Simulation summary

crystal, space group, case, method, remark, result
Ti5Si3 (pentatitanium trisilicide), P6_3/mcm, "W replacing Ti, energetically preferred inequivalent site, rich-limit μ set by the bulk elements or by vacancies forming spontaneously, secondary compounds excluded", PBEsol on r²SCAN geometries, not checked against measurements, "solution energy (Ti-rich, W from bulk W) 0.49 eV; solution energy (Si-rich, W from bulk W) -0.86 eV"
Ti2AlC, P6_3/mmc, interstitial Ru, r2SCAN, not checked against measurements, solution energy (against bulk Ru) 0.51 eV
MoSi2 (moly disilicide), I4/mmm, "Sn replacing Si, element-rich limits at μi = μi(pure element) or where a vacancy formation energy reaches zero, other compounds neglected", optB86b-vdW on r²SCAN geometries, not checked against measurements; may not be converged with the cell's size, "solution energy (Mo-rich, Sn from bulk Sn) 1.26 eV; solution energy (Si-rich, Sn from bulk Sn) 1.95 eV"
TiAl3 (titanium trialuminide), I4/mmm, "interstitial B, most stable site, B taken from α-rhombohedral B", PBEsol on rescaled r²SCAN geometries, not checked against measurements, solution energy (without zero-point energy) 0.95 eV
amorphous SiO2 with one OH group to six Si (modelled as Si36O75H6), -, "one Ne atom, at one cell's lowest site, centred 3.15 Å from the nearest atom of the undisturbed glass, closest contact Ne to O 3.15 Å", PBE0-D3(BJ) on r²SCAN+rVV10 geometries, not checked against measurements; the glass is a bond-switching model, "solution energy (from the free gas, negative if bound) -0.09 eV"
W (wolfram), Im-3m, "vacancy-trapped iodine, I adjacent to 14 W, relative to the vacancy-free host and I2 gas", r2SCAN, not checked against measurements, solution energy (without zero-point energy) 5.27 eV; solution energy (with zero-point energy) 5.29 eV
extra Mg atom in low-density amorphous SiO2, -, "charge state +1, EF at midgap, averaged over the lowest-energy site of each cell", DD-PBE0 on r²SCAN geometries, not checked against measurements; the glass is a bond-switching model, solution energy (against a free Mg atom) -1.41 eV
AlN with an amorphous structure, -, "one N2 molecule, guest in the most stable position of one cell, its centre 1.93 Å from the nearest atom of the empty glass, nearest guest–host pair N–Al at 2.11 Å", PBE0-D3(BJ) on r²SCAN+rVV10 geometries, "not checked against measurements; a learned potential made the glass; bonds of the glass change; for the intact gas, which may also react with the glass; the gas is partly an ion, which semilocal DFT favours", "solution energy (from the free gas, negative if bound) 1.77 eV"
interstitial Cu in amorphous ZrSiO4, -, "charge state +1, EF at midgap, averaged over the lowest-energy site of each cell", DD-PBE0 on r²SCAN geometries, not checked against measurements; a learned potential made the glass, solution energy (against a free Cu atom) -3.19 eV
Al3Sc (scandium trialuminide), Pm-3m, "Mn replacing Al, element-rich limits at μi = μi(pure element) or where a vacancy formation energy reaches zero, other compounds neglected", r2SCAN, not checked against measurements, "solution energy (Al-rich, Mn from bulk Mn) 0.31 eV; solution energy (Sc-rich, Mn from bulk Mn) -0.34 eV"
Ta2C (ditantalum carbide), P-3m1, interstitial Al, RPBE on r²SCAN geometries, not checked against measurements, solution energy (against bulk Al) 5.21 eV
densified amorphous SiO2, -, "one Ar atom, at one cell's lowest site, centred 2.43 Å from the nearest atom of the undisturbed glass, closest contact Ar to O 2.75 Å", PBE0-D3(BJ) on r²SCAN+rVV10 geometries, not checked against measurements; the glass is a bond-switching model, "solution energy (from the free gas, negative if bound) 0.36 eV"
TaN (tantalum(III) nitride), P-62m, "interstitial O, most favorable position, O surrounded by 4 Ta and 6 N atoms, with respect to O in gaseous O2", r2SCAN, not checked against measurements, solution energy (without zero-point energy) -2.36 eV; solution energy (with zero-point energy) -2.29 eV
molybdenum interstitial in amorphous SiOCN with 11% hydrogen, -, "charge 0 e, most stable site in each amorphous cell, cell-averaged", HSE06 on r²SCAN geometries, not checked against measurements; the glass is a bond-switching model, solution energy (against a free Mo atom) -1.76 eV
Al2SiO5 with an amorphous structure, -, "one H2 molecule, guest in the most stable position of one cell, its centre 2.37 Å from the nearest atom of the empty glass, nearest guest–host pair H–O at 2.27 Å", r²SCAN+rVV10, not checked against measurements; a learned potential made the glass, "solution energy (from the free gas, negative if bound) -0.20 eV; zero-point correction to the solution energy 0.12 eV"
amorphous SiCN:H dielectric whose H atomic fraction is 21% (represented by Si46N32C26H28), -, "one Xe atom, guest in the most stable position of one cell, its centre 2.22 Å from the nearest atom of the empty glass, nearest guest–host pair Xe–H at 2.30 Å", PBE0-D3(BJ) on r²SCAN+rVV10 geometries, not checked against measurements; the glass is a bond-switching model, "solution energy (from the free gas, negative if bound) 0.64 eV"
low-k organosilicate glass (SiCOH) with a 2:3 CH3:Si ratio (Si27C18O45H54 supercell), -, "one CO2 molecule, guest in the most stable position of one cell, its centre 2.52 Å from the nearest atom of the empty glass, nearest guest–host pair O–H at 2.55 Å", rev-vdW-DF2 on r²SCAN+rVV10 geometries, not checked against measurements; the glass is a bond-switching model, "solution energy (from the free gas, negative if bound) -0.26 eV"
Ta2O5 with an amorphous structure, -, "one He atom, guest in the most stable position of one cell, its centre 2.62 Å from the nearest atom of the empty glass, nearest guest–host pair He–O at 2.65 Å", r²SCAN on r²SCAN+rVV10 geometries, not checked against measurements; a learned potential made the glass, "solution energy (from the free gas, negative if bound) 0.04 eV"
CuAl2 (copper dialuminide), I4/mcm, "interstitial F, lowest-energy site, F coordinated by 2 Al, relative to gas-phase F2", PBEsol on rescaled r²SCAN geometries, not checked against measurements, solution energy (without zero-point energy) -2.88 eV; solution energy (with zero-point energy from r2SCAN) -2.85 eV
interstitial Cu in amorphous NbN, -, "starting positions at the largest voids, after relaxation, mean over sites", PBEsol on r²SCAN geometries, not checked against measurements; a learned potential made the glass; the glass settled further at some sites, solution energy (against bulk Cu) 0.30 eV
"hydrogenated amorphous silicon, with 10% H (modelled as H12Si108)", -, "one Ne atom, at one cell's lowest site, centred 2.9 Å from the nearest atom of the undisturbed glass, closest contact Ne to Si 2.96 Å", r²SCAN on r²SCAN+rVV10 geometries, not checked against measurements; a learned potential made the glass, "solution energy (from the free gas, negative if bound) 0.19 eV"
interstitial Sn atom in a-SiOₓ (x = 1.5), -, "charge state +1, EF at midgap, averaged over the lowest-energy site of each cell", r2SCAN, not checked against measurements; the glass is a bond-switching model, solution energy (against bulk Sn) 2.70 eV; solution energy (against a free Sn atom) -0.43 eV
Pd2Si (dipalladium silicide), P-62m, "N bound to the Si vacancy, the lowest of the inequivalent Si sites, N next to 1 Si and 3 Pd, host Si displaced off the lattice sites, including the vacancy's formation, N taken from N2 gas, removed Si referred to the pure element", r2SCAN, "not checked against measurements; the whole cell distorts, so it may depend much on the cell's size", solution energy (without zero-point energy) 3.65 eV; solution energy (with zero-point energy) 3.65 eV
Ta2AlC, P6_3/mmc, "H bound to the C vacancy, H coordination: 6 Ta, incl. E_f(V_C) vs. elemental C, H source: H2 gas", RPBE on rescaled r²SCAN geometries, not checked against measurements, solution energy (without zero-point energy) 1.70 eV; solution energy (with zero-point energy from r2SCAN) 1.70 eV